Computed values

formula  symmetry  case  functional  remark  result
InAl7N8  Cm  interstitial W, an ordered alloy, with the pure elements as reservoirs  HSE06  a lower state may be missing; a hybrid suits this metal reservoir poorly; not checked against measurements  E_form at the VBM (q = +1) 6.56 eV; E_form at the VBM (q = 0) 10.75 eV
YAG (Y3Al5O12)  Ia-3d  Mo on Y's site, in the growth that favours it most, with chemical potentials relative to the elements of -0.06 eV for Mo and -5.37 eV for Y  r2SCAN with HSE06 band edges  not checked against measurements  E_form at the VBM (q = +2) -4.28 eV; E_form at the VBM (q = +1) -2.08 eV; E_form at the VBM (q = 0) 1.96 eV; E_form at the VBM (q = -1) 7.57 eV; formation energy (EF = Eg/2) 1.05 eV
4H-SiC  P63mc  interstitial P, in the growth that favours it most, with chemical potentials relative to the elements of 0 eV for P  r2SCAN with HSE06 band edges  a lower state may be missing; not checked against measurements  E_form at the VBM (q = +2) 6.32 eV; E_form at the VBM (q = +1) 7.09 eV; E_form at the VBM (q = 0) 9.40 eV; E_form at the VBM (q = -1) 11.70 eV; E_form at the VBM (q = -2) 15.24 eV; formation energy (EF = Eg/2) 8.66 eV
LiNbO3-type lithium metatantalate  -  W_Ta, at the chemical-potential limit giving the lowest formation energy, Δμ(W) = 0 eV, Δμ(Ta) = -3.1 eV (elemental references)  r2SCAN with HSE06 band edges  not checked against measurements  E_form at the VBM (q = +1) -3.64 eV; E_form at the VBM (q = 0) 0.56 eV; E_form at the VBM (q = -1) 5.00 eV; E_form at the VBM (q = -2) 9.66 eV; formation energy (EF = Eg/2) -0.92 eV
β-trisilicon tetranitride  -  Agᵢ, at the chemical-potential limit giving the lowest formation energy, Δμ(Ag) = 0 eV (elemental reference)  r2SCAN with HSE06 band edges  a lower state may be missing; an unsure finite-size correction; not checked against measurements  E_form at the VBM (q = -4) 26.72 eV
ScAl7N8  Cm  In on Sc's site, an ordered alloy, in the growth that favours it most, with chemical potentials relative to the elements of 0 eV for In and -3.33 eV for Sc  r2SCAN with HSE06 band edges  the host itself is unstable; the chemical potentials are unsure; not checked against measurements  E_form at the VBM (q = 0) 0.23 eV; E_form at the VBM (q = -1) 6.14 eV; E_form at the VBM (q = -2) 11.62 eV; formation energy (EF = Eg/2) 0.23 eV
α-quartz GeO2  P3121  interstitial As, in the growth that favours it most, with chemical potentials relative to the elements of 0 eV for As  r2SCAN with HSE06 band edges  a lower state may be missing; an unsure finite-size correction; not checked against measurements  E_form at the VBM (q = +5) -5.89 eV; E_form at the VBM (q = +4) -5.44 eV; E_form at the VBM (q = +3) -5.69 eV; E_form at the VBM (q = +2) -2.96 eV
anosovite-type tritantalum pentanitride  -  Nb_Ta, 8f Wyckoff site, 6 N neighbours at a mean 2.09 Å, Δμ_Nb = -1.68 eV, Δμ_Ta = -1.68 eV  r2SCAN with HSE06 band edges  not checked against measurements  E_form at the VBM (q = +2) 1.06 eV
Ge1 Si3  P4̄m2  S_Ge, alloy with ordered site occupancies, growth conditions best suited to forming the defect, μ_S − μ_S(elemental) = -1.14 eV, μ_Ge − μ_Ge(elemental) = 0 eV  r2SCAN with HSE06 band edges  not checked against measurements  E_form at the VBM (q = +2) 1.56 eV; E_form at the VBM (q = +1) 1.92 eV; E_form at the VBM (q = 0) 2.76 eV; formation energy (EF = Eg/2) 2.38 eV
gallium mononitride  -  Feᵢ, at the chemical-potential limit giving the lowest formation energy, Δμ(Fe) = -0.09 eV (elemental reference)  r2SCAN with HSE06 band edges  a lower state may be missing; not checked against measurements  E_form at the VBM (q = +2) 1.61 eV; E_form at the VBM (q = +1) 3.35 eV; E_form at the VBM (q = 0) 6.32 eV; E_form at the VBM (q = -1) 10.53 eV; formation energy (EF = Eg/2) 4.82 eV
CuAu-ordered GaAlAs₂  P4̄m2  Au_Ga, alloy with ordered site occupancies, growth conditions best suited to forming the defect, μ_Au − μ_Au(elemental) = 0 eV, μ_Ga − μ_Ga(elemental) = -0.83 eV  r2SCAN with HSE06 band edges  the defect may not keep this charge in a larger cell; not checked against measurements  E_form at the VBM (q = +2) 2.04 eV; E_form at the VBM (q = +1) 1.74 eV
zinc blende cadmium(II) sulfide  -  B_Cd, at the chemical-potential limit giving the lowest formation energy, Δμ(B) = -0.24 eV, Δμ(Cd) = -0.9 eV (elemental references)  r2SCAN with HSE06 band edges  not checked against measurements  E_form at the VBM (q = +1) 0.00 eV; formation energy (EF = Eg/2) 1.05 eV
aluminium arsenide  -  Arᵢ, at the chemical-potential limit giving the lowest formation energy, Δμ(Ar) = 0 eV (elemental reference)  r2SCAN with HSE06 band edges  a lower state may be missing; not checked against measurements  E_form at the VBM (q = 0) 4.68 eV; formation energy (EF = Eg/2) 4.68 eV
rutile titanium(IV) oxide  -  Bᵢ, at the chemical-potential limit giving the lowest formation energy, Δμ(B) = -0.83 eV (elemental reference)  r2SCAN with HSE06 band edges + a polaron self-interaction correction  a lower state may be missing; not checked against measurements  E_form at the VBM (q = +2) -5.63 eV
α-molybdenum(IV) telluride  -  Mgᵢ, at the chemical-potential limit giving the lowest formation energy, Δμ(Mg) = -1.7 eV (elemental reference)  r2SCAN+rVV10 with HSE06 band edges  a lower state may be missing; not checked against measurements  E_form at the VBM (q = +2) 0.92 eV; E_form at the VBM (q = +1) 1.89 eV; E_form at the VBM (q = 0) 3.02 eV; formation energy (EF = Eg/2) 2.11 eV
silicon carbodiimide nitride  Aea2  Al_C, μ_Al = -3.26 eV and μ_C = 0 eV, referenced to the elements  r2SCAN with HSE06 band edges  the host itself is unstable; the chemical potentials are unsure; not converged with the cell's size; an unsure finite-size correction; not checked against measurements  E_form at the VBM (q = +3) 2.29 eV